Relaxed structures from a DFT study of these cases:
- an O vacancy with added 2 H near the interface of orthorhombic Hf0.5Zr0.5O2(100) on amorphous Al2O3
- an O vacancy near the interface of orthorhombic Hf0.5Zr0.5O2(100) on amorphous Al2O3

They can include metastable forms and reference structures, such as a clean host or a free molecule. Learned potentials proposed many of the starting structures, and made any amorphous part.

A periodic cell (Al54H2Hf25O180Zr25, charge +2), relaxed in r2SCAN:
286
Lattice="11.3069 0 0 0.0483 11.343 0 0 0 24.4208" pbc="T T T"
O 6.197 1.6 0.1
O 7.113 3.988 0.078
O 3.636 8.183 0.075
O 7.505 8.699 0.089
O 4.502 10.755 0.072
O 1.417 3.413 0.191
O 4.687 4.485 0.209
O 8.655 6.124 0.235
O 10.07 10.122 0.362
O 8.918 2.166 0.458
O 1.817 10.999 0.517
O 11.152 6.496 0.555
Zr 4.145 6.391 1.038
Zr 6.412 11.108 0.951
Zr 1.905 1.648 1.156
Zr 8.848 4.256 1.198
Zr 11.088 8.389 1.236
Hf 1.077 5.074 1.437
Hf 3.249 9.731 1.444
Hf 9.858 0.634 1.544
Hf 5.528 3.052 1.454
Hf 7.539 7.238 1.502
O 3.787 1.821 1.803
O 8.165 10.944 1.962
O 10.647 4.048 2.092
O 1.545 8.607 2.061
O 5.919 6.185 2.214
O 9.435 7.935 2.42
O 0.396 1.147 2.505
O 2.795 5.651 2.53
O 5.075 10.225 2.465
O 7.291 3.42 2.577
O 6.06 1.218 2.698
O 3.858 8.009 2.717
O 1.623 3.402 2.794
O 8.345 5.686 2.822
O 10.579 10.267 2.829
O 0.371 6.393 3.134
O 7.083 8.553 3.115
O 2.631 10.952 3.106
O 9.37 1.777 3.206
O 4.86 3.947 3.217
Zr 4.333 0.658 3.712
Zr 8.798 9.675 3.703
Zr 11.131 2.907 3.791
Zr 2.103 7.439 3.782
Zr 6.564 5.147 3.867
Hf 7.535 1.86 4.074
Hf 3.056 4.101 4.113
Hf 9.866 6.385 4.076
Hf 5.309 8.671 4.08
Hf 0.794 10.91 4.086
O 3.149 2.033 4.624
O 0.919 8.869 4.64
O 7.691 11.126 4.622
O 9.972 4.352 4.67
O 5.413 6.63 4.696
O 0.125 1.286 5.135
O 2.388 5.838 5.14
O 9.188 8.111 5.098
O 4.666 10.405 5.123
O 6.913 3.552 5.199
O 5.776 1.325 5.359
O 1.281 3.567 5.408
O 8.062 5.855 5.402
O 3.53 8.143 5.377
O 10.332 10.388 5.403
O 8.815 2.039 5.826
O 4.321 4.309 5.846
O 11.092 6.581 5.83
O 6.587 8.86 5.823
O 2.062 11.088 5.83
Zr 1.927 1.799 6.397
Zr 8.718 4.106 6.41
Zr 4.198 6.384 6.404
Zr 10.981 8.647 6.382
Zr 6.483 10.921 6.373
Hf 9.956 0.63 6.704
Hf 5.473 2.895 6.734
Hf 0.935 5.16 6.719
Hf 7.729 7.439 6.719
Hf 3.238 9.709 6.732
O 3.77 1.724 7.283
O 10.553 4 7.299
O 6.048 6.28 7.268
O 1.512 8.588 7.293
O 8.296 10.818 7.294
O 0.426 1.121 7.74
O 2.703 5.672 7.727
O 7.234 3.431 7.789
O 9.489 7.971 7.779
O 5.029 10.213 7.815
O 6.136 1.165 8.012
O 1.581 3.401 8.042
O 8.414 5.693 8.015
O 3.875 7.97 8.013
O 10.629 10.208 8.003
O 9.366 1.776 8.474
O 4.871 4 8.496
O 0.333 6.295 8.471
O 7.13 8.525 8.511
O 2.661 10.816 8.49
Zr 4.373 0.603 9.017
Zr 11.065 2.898 9.034
Zr 6.583 5.191 9.025
Zr 2.084 7.393 8.997
Zr 8.834 9.726 9.045
Hf 3.057 4.031 9.341
Hf 0.794 10.839 9.264
Hf 7.559 1.91 9.386
Hf 9.832 6.423 9.354
Hf 5.331 8.618 9.412
O 3.159 1.986 9.885
O 5.332 6.576 9.858
O 0.866 8.797 9.908
O 7.685 11.187 9.945
O 10.004 4.402 9.982
O 0.127 1.21 10.299
O 2.381 5.737 10.257
O 6.965 3.627 10.39
O 9.216 8.143 10.454
O 8.001 5.948 10.589
O 4.672 10.378 10.552
O 10.302 10.432 10.625
O 5.717 1.39 10.679
O 1.27 3.489 10.708
O 3.465 8.091 10.683
O 8.85 2.079 11.125
O 6.63 8.897 11.136
O 2.003 10.911 11.125
O 4.305 4.24 11.238
O 11.058 6.631 11.226
Zr 1.889 1.573 11.477
Zr 4.081 6.284 11.62
Zr 11.003 8.722 11.603
Zr 8.611 4.228 11.661
Zr 6.532 10.934 11.654
Hf 0.823 5.08 11.891
Hf 10.012 0.722 12.025
Hf 7.772 7.441 12.024
Hf 3.287 9.607 12.063
Hf 5.354 2.775 12.207
O 5.845 6.692 12.459
O 10.462 4.121 12.633
O 3.451 1.917 12.7
O 2.348 6.032 12.732
O 8.438 10.781 12.654
O 1.406 8.598 12.83
O 0.425 1.594 12.885
O 7.122 3.411 12.994
O 8.323 5.755 13.145
O 6.142 0.93 13.18
O 9.512 8.174 13.181
O 10.89 10.374 13.265
O 3.815 7.851 13.525
O 9.493 1.928 13.811
O 1.432 3.868 13.791
O 2.627 10.678 13.754
Al 11.033 2.942 13.869
O 7.025 8.245 13.913
Al 9.273 9.875 13.995
Al 2.883 2.816 14.128
Al 2.103 7.197 14.085
Al 5.467 7.433 14.144
O 4.418 3.667 14.165
Al 1.095 9.916 14.229
Al 7.996 2.659 14.303
O 0.304 6.353 14.465
H 7.269 8.888 14.602
Al 10.149 7.338 14.718
Al 4.07 10.479 14.726
Al 6.487 0.216 14.773
Al 7.714 5.589 14.806
O 5.94 5.792 14.841
O 7.904 10.364 15.203
Al 4.444 4.979 15.298
O 2.789 5.779 15.331
O 1.588 8.441 15.311
O 7.2 1.648 15.422
O 8.266 4.02 15.41
Al 1.028 4.929 15.375
O 10.204 9.016 15.418
O 2.304 2.061 15.511
O 10.967 3.707 15.518
O 8.86 6.644 15.664
O 0.768 10.949 15.693
O 5.034 0.189 15.771
O 5.272 7.929 15.923
H 4.604 8.629 16.103
O 3.465 9.823 16.296
Al 1.57 0.93 16.521
Al 9.58 3.779 16.609
Al 11.096 9.883 16.692
Al 2.301 8.67 16.92
Al 8.239 10.148 16.981
Al 7.415 1.889 17.117
O 4.41 4.839 17.06
O 1.175 5.191 17.207
O 9.149 2.207 17.322
Al 4.414 11.036 17.434
O 6.901 6.173 17.451
Al 6.149 7.892 17.547
O 7.85 8.511 17.457
O 9.835 10.764 17.488
Al 2.89 5.657 17.573
Al 8.697 6.785 17.557
O 7.326 0.197 17.678
O 9.595 5.086 17.742
O 2.744 0.474 17.78
O 0.436 1.352 17.808
O 6.495 3.114 17.786
O 3.053 7.392 17.839
Al 5.974 4.719 17.921
O 0.899 9.223 17.892
O 5.366 9.532 17.902
O 10.357 7.347 18.055
Al 10.084 1.06 18.359
Al 11.244 5.77 18.418
O 5.09 0.443 18.928
Al 1.653 1.043 19.161
Al 0.039 8.311 19.262
Al 6.88 0.158 19.387
O 3.121 5.402 19.395
O 1.037 6.868 19.433
O 5.62 7.56 19.357
Al 5.091 9.218 19.601
O 1.727 2.825 19.745
O 5.877 4.871 19.677
O 10.25 2.146 19.822
O 8.238 6.623 19.774
Al 2.755 7.21 19.816
O 8.881 0.214 19.875
O 10.851 4.784 19.926
O 3.352 9.04 19.945
O 0.552 11.144 19.99
O 9.884 8.87 20.197
O 8.139 3.714 20.322
Al 3.078 3.892 20.285
Al 9.141 5.106 20.341
Al 6.503 6.371 20.264
O 6.44 10.112 20.342
O 2.805 0.47 20.43
Al 4.451 1.081 20.427
O 6.875 1.629 20.362
O 4.466 2.834 20.381
Al 0.144 3.221 20.435
Al 6.288 3.35 20.547
Al 8.65 1.995 20.639
Al 2.106 10.19 20.732
Al 10.269 10.586 20.656
O 0.933 8.845 20.933
Al 8.976 7.687 21.245
O 9.263 5.984 21.848
O 3.051 7.136 21.77
O 4.995 0.322 21.958
O 2.527 4.299 21.962
O 6.382 6.265 22.01
O 7.751 8.706 22.014
O 0.247 2.78 22.148
Al 6.318 10.345 22.095
O 6.284 3.504 22.325
O 8.782 2.082 22.401
Al 0.296 8.137 22.418
O 2.791 10.103 22.41
O 10.322 10.605 22.394
O 0.473 6.378 22.478
O 5.298 8.892 22.456
Al 2.127 5.896 22.666
Al 3.603 8.553 22.765
Al 1.814 2.991 22.948
O 9.895 8.054 22.934
Al 3.647 0.145 23.111
Al 6.58 7.783 23.065
O 2.737 1.599 23.388
Al 10.215 2.49 23.429
Al 6.057 4.979 23.399
Al 10.115 6.014 23.448
Al 8.839 9.609 23.41
O 7.443 10.895 23.364
Al 7.367 2.482 23.469
O 0.83 8.976 23.832
Al 0.256 10.716 23.812
O 10.085 4.223 23.861
O 11.148 1.128 24.259
O 5.934 6.676 24.293
O 2.413 5.845 24.389

A periodic cell (Al54H2Hf25O180Zr25, charge +2), relaxed in r2SCAN:
286
Lattice="11.3069 0 0 0.0483 11.343 0 0 0 24.4208" pbc="T T T"
O 6.203 1.576 0.094
O 7.104 3.956 0.075
O 8.615 6.122 0.145
O 3.621 8.176 0.1
O 7.5 8.703 0.105
O 4.49 10.755 0.083
O 1.397 3.399 0.175
O 4.687 4.47 0.211
O 8.938 2.165 0.449
O 10.074 10.084 0.366
O 11.121 6.447 0.508
O 1.807 10.98 0.518
Zr 6.421 11.078 0.929
Zr 4.139 6.377 1.038
Zr 1.909 1.634 1.14
Zr 8.863 4.263 1.139
Zr 11.092 8.322 1.215
Hf 5.539 3.031 1.447
Hf 1.071 5.063 1.41
Hf 3.245 9.724 1.448
Hf 9.864 0.617 1.531
Hf 7.537 7.217 1.487
O 3.786 1.807 1.803
O 8.168 10.939 1.957
O 10.647 4.019 2.056
O 1.541 8.589 2.054
O 5.921 6.168 2.217
O 9.435 7.92 2.407
O 0.403 1.132 2.491
O 2.791 5.634 2.521
O 5.08 10.207 2.465
O 7.306 3.407 2.564
O 6.066 1.206 2.693
O 3.859 7.993 2.719
O 1.625 3.389 2.78
O 8.364 5.672 2.781
O 10.573 10.267 2.837
O 0.365 6.394 3.094
O 7.088 8.537 3.098
O 2.635 10.937 3.111
O 9.382 1.758 3.198
O 4.871 3.931 3.21
Zr 4.343 0.643 3.702
Zr 8.797 9.662 3.684
Zr 11.136 2.892 3.767
Zr 6.582 5.128 3.845
Zr 2.107 7.426 3.768
Hf 7.547 1.848 4.055
Hf 3.063 4.085 4.095
Hf 9.87 6.377 4.055
Hf 5.316 8.658 4.067
Hf 0.796 10.899 4.076
O 3.161 2.02 4.62
O 9.988 4.343 4.65
O 0.932 8.859 4.634
O 7.707 11.116 4.614
O 5.429 6.616 4.686
O 0.138 1.278 5.125
O 2.401 5.824 5.122
O 9.204 8.1 5.084
O 4.678 10.393 5.116
O 6.928 3.537 5.186
O 5.79 1.31 5.355
O 1.292 3.555 5.397
O 8.079 5.841 5.374
O 3.539 8.131 5.368
O 10.352 10.376 5.413
O 8.835 2.03 5.817
O 4.333 4.294 5.835
O 11.113 6.57 5.808
O 6.609 8.851 5.802
O 2.072 11.079 5.833
Zr 1.94 1.789 6.384
Zr 8.737 4.093 6.389
Zr 4.22 6.369 6.382
Zr 11.002 8.634 6.37
Zr 6.505 10.906 6.359
Hf 9.976 0.623 6.696
Hf 5.489 2.882 6.717
Hf 0.956 5.15 6.698
Hf 7.756 7.429 6.692
Hf 3.253 9.701 6.716
O 6.073 6.271 7.247
O 3.781 1.716 7.284
O 10.571 3.996 7.295
O 1.528 8.582 7.29
O 8.319 10.813 7.289
O 0.445 1.111 7.739
O 2.721 5.66 7.705
O 7.252 3.421 7.765
O 9.515 7.959 7.764
O 5.045 10.203 7.791
O 6.153 1.157 8.013
O 1.603 3.388 8.034
O 8.444 5.68 7.995
O 3.898 7.956 7.987
O 10.652 10.2 8.015
O 9.39 1.781 8.47
O 4.895 3.988 8.485
O 0.361 6.288 8.461
O 7.161 8.52 8.469
O 2.681 10.802 8.507
Zr 4.391 0.593 9.007
Zr 11.086 2.893 9.02
Zr 6.609 5.182 9.001
Zr 2.113 7.381 8.976
Zr 8.855 9.714 9.035
Hf 3.084 4.016 9.322
Hf 9.862 6.411 9.337
Hf 0.812 10.825 9.27
Hf 7.583 1.905 9.371
Hf 5.361 8.598 9.367
O 5.347 6.557 9.827
O 3.193 1.975 9.909
O 0.919 8.799 9.921
O 7.74 11.197 9.931
O 10.052 4.4 10.005
O 2.432 5.726 10.229
O 0.157 1.202 10.302
O 7.012 3.623 10.355
O 9.273 8.135 10.437
O 4.724 10.359 10.492
O 8.041 5.936 10.568
O 3.495 8.082 10.65
O 10.35 10.428 10.641
O 5.757 1.373 10.701
O 1.289 3.49 10.696
O 6.726 8.887 11.048
O 8.884 2.079 11.132
O 4.337 4.208 11.24
O 11.086 6.635 11.224
O 2.046 10.913 11.217
Zr 1.89 1.588 11.479
Zr 4.086 6.269 11.594
Zr 11.059 8.724 11.616
Zr 6.579 10.893 11.621
Zr 8.607 4.207 11.656
Hf 0.791 5.053 11.883
Hf 10.046 0.729 12.031
Hf 7.844 7.441 11.974
Hf 3.365 9.577 12.04
Hf 5.316 2.728 12.226
O 5.899 6.698 12.377
O 8.506 10.78 12.627
O 3.414 1.917 12.748
O 10.435 4.127 12.665
O 2.323 6.001 12.7
O 1.459 8.603 12.843
O 0.424 1.646 12.903
H 5.138 9.874 12.879
O 7.105 3.338 12.982
O 8.309 5.752 13.143
O 6.061 0.777 13.21
O 9.565 8.179 13.194
O 10.986 10.383 13.286
O 3.837 7.771 13.38
O 1.371 3.907 13.835
O 7.092 8.28 13.813
O 9.479 1.934 13.878
Al 10.995 2.974 13.941
O 2.983 10.392 13.926
Al 5.505 7.479 13.991
Al 9.347 9.899 13.981
Al 2.852 2.87 14.142
O 4.413 3.7 14.138
Al 2.121 7.165 14.068
Al 1.255 9.908 14.242
Al 7.973 2.672 14.347
O 0.312 6.415 14.517
H 7.311 8.938 14.495
Al 6.463 0.236 14.829
Al 7.7 5.636 14.797
Al 10.139 7.36 14.767
O 5.913 5.92 14.855
O 7.931 10.426 15.149
Al 4.097 9.847 15.211
Al 4.436 5.019 15.261
O 2.784 5.78 15.293
O 1.769 8.432 15.33
O 8.172 4.06 15.427
Al 0.996 4.964 15.402
O 10.234 9.043 15.441
O 7.079 1.708 15.457
O 2.237 2.179 15.536
O 5.194 8.426 15.508
O 10.854 3.842 15.592
O 8.859 6.628 15.729
O 0.863 10.98 15.665
O 5.127 11.186 15.799
Al 1.649 0.97 16.547
Al 9.435 3.897 16.702
O 3.218 9.958 16.71
Al 11.124 9.983 16.665
Al 8.263 10.227 16.923
O 4.402 4.788 17.004
Al 6.076 8.092 17.066
Al 2.255 8.586 17.05
Al 7.373 1.927 17.162
O 1.201 5.226 17.227
O 9.113 2.251 17.326
O 7.829 8.579 17.297
O 6.624 6.403 17.435
O 9.838 10.848 17.427
Al 2.938 5.611 17.583
Al 4.372 11.048 17.55
O 7.305 0.214 17.679
Al 8.557 6.85 17.688
O 2.851 0.767 17.84
O 0.448 1.325 17.801
O 6.472 3.183 17.799
O 3.184 7.331 17.794
Al 5.934 4.794 17.92
O 0.779 9.158 17.874
O 9.045 5.054 17.974
O 5.359 9.415 17.955
O 10.342 7.161 18.241
Al 10.088 1.105 18.34
Al 0.217 5.854 18.581
O 5.114 0.343 19.005
Al 1.669 1.105 19.188
Al 0.055 8.316 19.331
Al 6.93 0.103 19.42
O 3.14 5.337 19.372
O 1.246 6.99 19.463
Al 5.04 9.192 19.648
O 5.878 4.889 19.676
O 8.004 6.789 19.694
O 10.241 2.16 19.811
O 1.709 2.854 19.761
O 10.881 4.761 19.794
Al 3.089 7.226 19.817
O 8.884 0.21 19.865
O 5.033 7.454 19.874
O 3.255 9.183 19.861
Al 9.072 5.135 19.968
O 0.554 11.185 19.989
O 9.832 8.902 20.135
O 6.878 1.614 20.34
O 8.133 3.714 20.315
Al 3.091 3.863 20.293
Al 6.335 6.414 20.338
O 6.466 10.03 20.341
O 4.486 2.818 20.367
Al 0.126 3.235 20.438
O 2.79 0.526 20.49
Al 4.462 1.07 20.456
Al 6.305 3.353 20.524
Al 8.643 2.007 20.63
Al 2.072 10.232 20.747
Al 10.283 10.583 20.658
O 0.833 8.927 20.97
Al 8.914 7.699 21.148
O 9.322 5.996 21.57
O 3.047 7.169 21.804
O 5.02 0.287 21.962
O 2.546 4.294 21.965
O 7.743 8.702 22.035
O 0.247 2.777 22.14
O 6.434 6.23 22.075
Al 6.342 10.299 22.097
O 6.276 3.484 22.314
O 8.772 2.046 22.389
O 0.471 6.348 22.434
Al 0.28 8.105 22.415
O 2.785 10.101 22.418
O 10.291 10.579 22.402
O 5.3 8.891 22.518
Al 2.131 5.901 22.648
Al 3.599 8.559 22.799
Al 1.818 2.983 22.937
O 9.873 7.993 22.899
Al 3.656 0.138 23.105
Al 6.585 7.77 23.098
Al 10.06 5.999 23.294
O 2.748 1.596 23.393
Al 7.355 2.46 23.444
Al 10.206 2.47 23.408
Al 6.06 4.958 23.407
Al 8.848 9.587 23.403
O 7.452 10.883 23.368
O 10.031 4.222 23.772
O 0.819 8.941 23.828
Al 0.251 10.683 23.814
O 11.145 1.103 24.237
O 5.916 6.678 24.323
O 2.408 5.837 24.377

A periodic cell (Al54H2Hf25O180Zr25, charge +1, net moment 1 μB), relaxed in r2SCAN:
286
Lattice="11.3069 0 0 0.0483 11.343 0 0 0 24.4208" pbc="T T T"
O 6.195 1.587 0.09
O 7.104 3.964 0.071
O 3.617 8.181 0.099
O 7.516 8.692 0.1
O 4.491 10.756 0.078
O 1.397 3.407 0.161
O 4.685 4.478 0.209
O 8.626 6.117 0.162
O 8.929 2.167 0.448
O 10.072 10.088 0.364
O 11.13 6.456 0.509
O 1.814 10.993 0.505
Zr 6.41 11.097 0.948
Zr 4.136 6.386 1.042
Zr 1.902 1.646 1.137
Zr 8.858 4.26 1.151
Zr 11.087 8.331 1.224
Hf 5.532 3.041 1.449
Hf 1.073 5.068 1.407
Hf 9.856 0.621 1.533
Hf 7.536 7.219 1.494
Hf 3.242 9.732 1.451
O 3.781 1.816 1.789
O 8.161 10.942 1.955
O 10.648 4.029 2.052
O 1.535 8.604 2.058
O 5.913 6.176 2.221
O 9.43 7.925 2.412
O 0.395 1.14 2.484
O 2.784 5.645 2.52
O 5.074 10.216 2.461
O 7.296 3.415 2.565
O 6.056 1.213 2.689
O 3.849 8.004 2.725
O 1.621 3.398 2.774
O 8.354 5.677 2.789
O 10.563 10.274 2.836
O 0.358 6.405 3.095
O 7.08 8.543 3.099
O 2.626 10.95 3.1
O 9.371 1.77 3.191
O 4.859 3.939 3.207
Zr 4.331 0.653 3.709
Zr 8.789 9.67 3.697
Zr 11.129 2.902 3.77
Zr 2.096 7.436 3.782
Zr 6.569 5.14 3.857
Hf 7.538 1.856 4.061
Hf 3.054 4.096 4.103
Hf 9.863 6.385 4.065
Hf 5.31 8.661 4.079
Hf 0.787 10.906 4.077
O 3.143 2.031 4.605
O 9.973 4.349 4.641
O 0.923 8.868 4.638
O 7.696 11.126 4.61
O 5.415 6.62 4.694
O 0.122 1.285 5.112
O 2.386 5.834 5.131
O 9.191 8.109 5.091
O 4.663 10.399 5.104
O 6.912 3.545 5.187
O 5.775 1.319 5.348
O 1.28 3.565 5.396
O 8.067 5.852 5.381
O 3.534 8.132 5.381
O 10.336 10.383 5.407
O 8.818 2.04 5.809
O 4.322 4.306 5.833
O 11.097 6.577 5.81
O 6.599 8.858 5.805
O 2.062 11.091 5.814
Zr 1.919 1.797 6.387
Zr 8.718 4.101 6.396
Zr 4.208 6.373 6.407
Zr 10.976 8.648 6.389
Zr 6.483 10.92 6.37
Hf 9.951 0.628 6.697
Hf 5.479 2.889 6.729
Hf 0.937 5.159 6.711
Hf 7.744 7.441 6.714
Hf 3.229 9.71 6.723
O 3.763 1.74 7.258
O 10.547 4.005 7.277
O 6.062 6.279 7.259
O 1.508 8.578 7.289
O 8.297 10.828 7.288
O 0.415 1.131 7.716
O 2.702 5.668 7.726
O 7.242 3.428 7.776
O 9.504 7.963 7.775
O 5.019 10.215 7.763
O 6.13 1.166 8.004
O 1.555 3.41 8.039
O 8.43 5.695 7.998
O 3.867 7.966 8.02
O 10.634 10.218 8.012
O 9.357 1.769 8.47
O 4.871 4.001 8.473
O 0.34 6.304 8.463
O 7.153 8.54 8.479
O 2.641 10.833 8.461
Zr 4.358 0.615 9.005
Zr 11.036 2.905 9.036
Zr 6.627 5.142 9.004
Zr 2.072 7.415 9.006
Zr 8.823 9.762 9.073
Hf 3.047 4.033 9.311
Hf 0.787 10.886 9.267
Hf 7.57 1.833 9.434
Hf 9.846 6.424 9.357
Hf 5.362 8.618 9.373
O 5.382 6.553 9.82
O 3.114 2.003 9.851
O 0.931 8.86 9.937
O 9.974 4.394 9.958
O 7.666 11.162 9.966
O 0.152 1.256 10.275
O 2.399 5.756 10.264
O 6.959 3.58 10.403
O 4.646 10.338 10.398
O 9.252 8.144 10.455
O 8.012 5.909 10.584
O 10.29 10.474 10.619
O 5.663 1.363 10.664
O 1.266 3.583 10.749
O 3.523 8.077 10.703
O 6.63 8.857 11.101
O 2.043 11.009 11.145
O 8.872 2.051 11.155
O 4.314 4.222 11.166
O 11.151 6.651 11.203
Zr 1.826 1.679 11.478
Zr 4.17 6.21 11.507
Zr 11.024 8.803 11.638
Zr 8.648 4.186 11.676
Zr 6.367 10.851 11.781
Hf 3.313 9.672 11.927
Hf 0.915 5.194 11.966
Hf 7.822 7.442 11.989
Hf 5.4 2.743 12.144
Hf 9.943 0.636 12.19
O 5.782 6.815 12.48
O 10.533 4.198 12.633
O 3.43 2.011 12.66
O 2.54 6.138 12.79
O 8.43 10.708 12.751
O 0.382 1.659 12.936
O 1.527 8.64 12.85
O 7.104 3.478 12.988
O 8.341 5.749 13.133
O 9.625 8.102 13.128
O 11.052 10.374 13.113
O 6.122 1.067 13.193
O 9.42 2.03 13.851
Al 10.975 3.016 13.909
O 1.464 3.903 13.948
O 3.88 8.292 13.852
O 7.317 8.274 13.869
O 2.703 10.75 13.897
Al 2.935 2.861 14.131
Al 2.193 7.309 14.117
Al 5.656 7.652 14.083
Al 8.652 9.509 14.096
H 2.616 0.363 14.22
O 4.426 3.756 14.18
Al 1.075 9.908 14.203
Al 7.872 2.682 14.342
O 0.353 6.378 14.396
Al 6.4 0.212 14.748
Al 10.179 7.327 14.7
Al 4.235 10.038 14.726
Al 7.737 5.648 14.786
O 5.978 5.971 14.847
O 2.406 1.693 15.245
Al 4.496 5.109 15.242
O 1.481 8.462 15.345
O 7.813 10.491 15.332
O 8.144 4.059 15.444
Al 1.004 5.01 15.391
O 2.833 5.904 15.375
O 10.051 9.002 15.403
O 7.036 1.693 15.464
O 10.871 3.857 15.57
O 8.963 6.559 15.74
O 0.725 10.928 15.666
O 5.457 8.246 15.802
O 5.043 11.334 15.772
H 4.576 8.533 16.165
O 3.449 9.698 16.371
Al 1.601 0.854 16.486
Al 11.025 9.861 16.625
Al 9.444 3.89 16.668
O 4.466 4.844 16.992
Al 2.229 8.626 16.963
Al 8.258 10.248 17.007
Al 7.368 1.908 17.144
O 1.223 5.217 17.213
O 9.123 2.239 17.272
Al 6.303 8.029 17.344
Al 4.4 10.934 17.434
Al 2.968 5.665 17.509
O 6.787 6.324 17.5
O 7.987 8.565 17.467
O 9.865 10.833 17.488
O 0.492 1.425 17.733
Al 8.694 6.791 17.678
O 7.324 0.238 17.756
O 2.751 0.444 17.768
O 3.135 7.385 17.788
O 6.497 3.149 17.862
Al 5.979 4.766 17.935
O 0.792 9.177 17.863
O 9.168 5.016 17.994
O 5.421 9.406 17.985
O 10.417 7.15 18.235
Al 10.137 1.136 18.254
Al 0.252 5.817 18.601
O 5.062 0.303 18.966
Al 1.669 1.048 19.138
O 3.154 5.34 19.316
Al 0.094 8.312 19.334
Al 6.904 0.11 19.455
O 1.26 6.97 19.496
O 1.722 2.816 19.717
O 5.876 4.887 19.692
O 8.056 6.744 19.736
Al 5.032 9.226 19.673
O 10.229 2.116 19.773
O 10.923 4.735 19.838
Al 3.092 7.224 19.786
O 5.096 7.465 19.802
O 3.263 9.169 19.866
O 0.536 11.174 19.944
O 8.816 0.175 19.976
Al 9.106 5.1 20.012
O 9.865 8.871 20.149
O 4.471 2.814 20.342
O 8.141 3.684 20.313
Al 3.083 3.867 20.251
Al 6.368 6.405 20.342
Al 4.46 1.063 20.429
O 6.828 1.609 20.375
Al 0.135 3.174 20.413
O 6.446 10.042 20.375
O 2.783 0.517 20.457
Al 6.297 3.347 20.522
Al 8.627 1.963 20.629
Al 10.263 10.575 20.648
Al 2.078 10.229 20.741
O 0.861 8.927 20.976
Al 8.94 7.673 21.169
O 9.344 5.966 21.61
O 3.087 7.158 21.789
O 2.529 4.294 21.928
O 4.997 0.296 21.96
O 7.758 8.688 22.032
O 0.244 2.746 22.122
O 6.431 6.236 22.078
Al 6.325 10.322 22.121
O 6.266 3.494 22.312
O 8.768 2.051 22.39
O 0.49 6.365 22.44
Al 0.285 8.119 22.421
O 2.791 10.102 22.411
O 10.316 10.569 22.396
O 5.305 8.892 22.521
Al 2.146 5.903 22.632
Al 3.604 8.558 22.797
Al 1.812 2.988 22.921
O 9.882 7.99 22.91
Al 3.644 0.143 23.112
Al 6.595 7.774 23.099
Al 10.082 5.995 23.317
O 2.741 1.603 23.381
Al 7.35 2.47 23.442
Al 10.202 2.469 23.407
Al 6.056 4.965 23.409
Al 8.847 9.582 23.402
O 7.45 10.882 23.378
O 10.049 4.217 23.785
O 0.825 8.948 23.837
Al 0.251 10.688 23.815
O 11.138 1.106 24.238
O 5.917 6.685 24.325
O 2.416 5.835 24.364
